When the Si-Si dimer bond cleavage step of silicon etching by aqueous HF2⁻ (modeled at SiF-Si in a cage of nine Si atoms cut from Si(100) and capped with H) (3 further explicit waters, etchant at 1 mol/L, associative path) is calculated with ωB97M-V/SMD//B3LYP-D4 (remark: this method missed its lab check), the Gibbs energy of the product complex relative to the separated reactants (25 °C) is -111.7 kJ/mol. We ran PBE0-D3(BJ)/SMD//B3LYP-D4 on the aqueous cleavage of the Si-Si bond of Si(NH2)3-SiH3 (a cluster model of silicon-rich nitride) by HF (3 further explicit waters, etchant at 1 mol/L, associative path) (remark: this method missed its lab check) and found that its Gibbs energy of the product complex relative to the separated reactants (25 °C) is -133.5 kJ/mol. When the aqueous cleavage of the Si-O bond of Si(CH2SiH3)(OH)2-OSiH3 (a cluster model of a low-k film or a silane's monolayer) by H3PO4 (3 further explicit waters, etchant at 1 mol/L, associative path) is calculated with ωB97M-V/C-PCM//B3LYP-D4 (remark: this method missed its lab check), the Gibbs energy of the product complex relative to the separated reactants (25 °C) is 19.2 kJ/mol. When NH4⁺-assisted cleavage by F⁻ of the Si–Ge bond in a Si(GeH3)(OH)2-GeH3 cluster representing SiGe in water (3 further explicit waters, etchant at 1 mol/L, its parts already together, associative path) is calculated with ωB97M-V/SMD//B3LYP-D4 (remark: this method missed its lab check), the Gibbs energy of the product complex relative to the separated reactants (25 °C) is -77.0 kJ/mol. When the aqueous cleavage of the Si-Si bond of SiH2-SiH2 in the ring SiH2(SiH2)4 (a cluster model of amorphous silicon) by F⁻ (3 further explicit waters, etchant at 1 mol/L, associative path) is calculated with DLPNO-CCSD(T)/CBS//B3LYP-D4 plus ωB97M-V/SMD solvation (remark: this method missed its lab check), the Gibbs energy of the product complex relative to the separated reactants (25 °C) is -27.5 kJ/mol. When the aqueous cleavage of the Al-N bond of Al(OH)2(H2O)-NHAl(OH)2(H2O) (a cluster model of AlN) by H2O2 (keeping its O-O bond) (3 further explicit waters, etchant at 1 mol/L, a path on which the metal first binds the new group) is calculated with ωB97M-V/C-PCM//B3LYP-D4 (remark: this method missed its lab check; includes the metal's uptake of water; the metal may hold too few waters; forms with a further bridge, which can be much lower, were left out), the Gibbs energy of the product complex relative to the separated reactants (25 °C) is -25.3 kJ/mol. When the reaction of the OH⁻ anion with Ge(GeH3)2(OH)–SiH3 (model compound for SiGe) that cleaves the Ge–Si linkage in water (3 further explicit waters, etchant at 1 mol/L, associative path) is calculated with LC-ωPBE-D3(BJ)/SMD//B3LYP-D4 (remark: this method missed its lab check), the Gibbs energy of the product complex relative to the separated reactants (25 °C) is 11.5 kJ/mol. We ran r2SCAN-D4/SMD//B3LYP-D4 on the aqueous cleavage of the Si-Si bond of Si(OH)-Si across the dimer of a nine-atom cage cut from Si(100) and capped with H (a cluster model of silicon) by F⁻ (3 further explicit waters, etchant at 1 mol/L, associative path) (remark: this method missed its lab check) and found that its Gibbs energy of the product complex relative to the separated reactants (25 °C) is -59.0 kJ/mol. When the aqueous cleavage of the Ti-O bond of Ti(OH)3-OTi(OH)3 (a cluster model of TiO2) by HF2⁻ with NH4⁺ (3 further explicit waters, etchant at 1 mol/L, its parts already together, a path on which the metal first binds the new group) is calculated with r2SCAN-D4/SMD//B3LYP-D4 (remark: this method missed its lab check; includes the metal's uptake of water; the metal may hold too few waters; forms with a further bridge, which can be much lower, were left out), the Gibbs energy of the product complex relative to the separated reactants (25 °C) is -26.6 kJ/mol. When the aqueous cleavage of the Si-O bond of Si(OSiH3)F2-OSiH3 (a cluster model of SiO2) by HF with H3O⁺ (3 further explicit waters, etchant at 1 mol/L, its parts already together, associative path) is calculated with ωB97M-V/C-PCM//B3LYP-D4 (remark: this method missed its lab check), the Gibbs energy of the product complex relative to the separated reactants (25 °C) is 34.9 kJ/mol. We ran ωB97M-V/SMD//B3LYP-D4 on the hydrolytic scission of the Si–N linkage of Si(NHSiH3)2(OH)-NHSiH3, a molecular model of silicon nitride, facilitated by F⁻ in aqueous medium (3 further explicit waters, etchant at 1 mol/L, associative path) (remark: this method missed its lab check) and found that its Gibbs energy of the product complex relative to the separated reactants (25 °C) is -18.0 kJ/mol. We ran LC-ωPBE-D3(BJ)/SMD//B3LYP-D4 on peracetic acid oxidation of the Si–H bond of the Si model cluster Si(SiH3)2(OH)–H in aqueous solution (3 further explicit waters, etchant at 1 mol/L, multistep oxidation) (remark: this method missed its lab check) and found that its Gibbs energy of the product complex relative to the separated reactants (25 °C) is -425.7 kJ/mol. We ran ωB97M-V/SMD//B3LYP-D4 on the aqueous cleavage of the Ge-Ge bond of Ge(GeH3)(OH)2-GeH3 (a cluster model of germanium) by H2F3⁻ (3 further explicit waters, etchant at 1 mol/L, associative path) (remark: this method missed its lab check) and found that its Gibbs energy of the product complex relative to the separated reactants (25 °C) is -6.4 kJ/mol. When the aqueous cleavage of the Si-O bond of SiF3-OPO(OH)2 (a cluster model of phosphosilicate glass) by HF with H3O⁺ (3 further explicit waters, etchant at 1 mol/L, its parts already together, associative path) is calculated with PBE0-D3(BJ)/SMD//B3LYP-D4 (remark: this method missed its lab check), the Gibbs energy of the product complex relative to the separated reactants (25 °C) is -15.3 kJ/mol. We ran LC-ωPBE-D3(BJ)/SMD//B3LYP-D4 on the aqueous cleavage of the In-O bond of In(OH)2(H2O)-OGa(OH)2(H2O) (a cluster model of an oxide of In, Ga, Zn or Sn, such as IGZO or ITO) by H2O2 (keeping its O-O bond) (3 further explicit waters, etchant at 1 mol/L, a path on which the metal first binds the new group) (remark: this method missed its lab check; includes the metal's uptake of water; the metal may hold too few waters; forms with a further bridge, which can be much lower, were left out) and found that its Gibbs energy of the product complex relative to the separated reactants (25 °C) is -8.5 kJ/mol. We ran LC-ωPBE-D3(BJ)/SMD//B3LYP-D4 on the aqueous cleavage of the Si-Si bond of Si(SiH3)(CH3)(OH)-SiH3 (a cluster model of silicon with carbon) by HF2⁻ (3 further explicit waters, etchant at 1 mol/L, associative path) (remark: this method missed its lab check) and found that its Gibbs energy of the product complex relative to the separated reactants (25 °C) is -86.9 kJ/mol. We ran LC-ωPBE-D3(BJ)/SMD//B3LYP-D4 on the cleavage of the Y–O bond by aqueous F⁻ in the YF2(H2O)-OY(OH)2(H2O) cluster model of Y2O3 (3 further explicit waters, etchant at 1 mol/L, a path on which the metal first binds the new group) (remark: this method missed its lab check; includes the metal's uptake of water; the metal may hold too few waters; forms with a further bridge, which can be much lower, were left out) and found that its Gibbs energy of the product complex relative to the separated reactants (25 °C) is -43.7 kJ/mol. When the aqueous cleavage of the Si-H bond of Si(OSiH3)3-H (a cluster model of silicon's native oxide) by OH⁻ (3 further explicit waters, etchant at 1 mol/L, associative path) is calculated with PBE0-D3(BJ)/SMD//B3LYP-D4 (remark: this method missed its lab check), the Gibbs energy of the product complex relative to the separated reactants (25 °C) is -98.5 kJ/mol. We ran PBE0-D3(BJ)/SMD//B3LYP-D4 on the aqueous cleavage of the Ge-Ge bond of GeH(GeH3)(OH)-GeH3 (a cluster model of germanium) by OH⁻ (3 further explicit waters, etchant at 1 mol/L, associative path) (remark: this method missed its lab check) and found that its Gibbs energy of the product complex relative to the separated reactants (25 °C) is 25.5 kJ/mol. When the aqueous cleavage of the Si-Si bond of SiH(OH)-SiH2 in the ring SiH(OH)(SiH2)3 (a cluster model of amorphous silicon) by OH⁻ (3 further explicit waters, etchant at 1 mol/L, associative path) is calculated with DLPNO-CCSD(T)/CBS//B3LYP-D4 plus ωB97M-V/SMD solvation (remark: this method missed its lab check), the Gibbs energy of the product complex relative to the separated reactants (25 °C) is -147.2 kJ/mol. When OH⁻-induced Si–Si cleavage of SiH2(OH)-Si(OH)3 in water (cluster model for Si) (3 further explicit waters, etchant at 1 mol/L, associative path) is calculated with DLPNO-CCSD(T)/CBS//B3LYP-D4 plus ωB97M-V/SMD solvation (remark: this method missed its lab check), the Gibbs energy of the product complex relative to the separated reactants (25 °C) is -143.1 kJ/mol. We ran r2SCAN-D4/SMD//B3LYP-D4 on HF2⁻-induced Si–Si cleavage of SiH(SiH3)(OH)-SiH3 in water (cluster model for Si) (3 further explicit waters, etchant at 1 mol/L, associative path) (remark: this method missed its lab check) and found that its Gibbs energy of the product complex relative to the separated reactants (25 °C) is -93.2 kJ/mol. When OH⁻-induced Si–Si cleavage of SiF3-Si(SiH3)3 in water (cluster model for Si) (3 further explicit waters, etchant at 1 mol/L, associative path) is calculated with r2SCAN-D4/SMD//B3LYP-D4 (remark: this method missed its lab check), the Gibbs energy of the product complex relative to the separated reactants (25 °C) is -157.9 kJ/mol.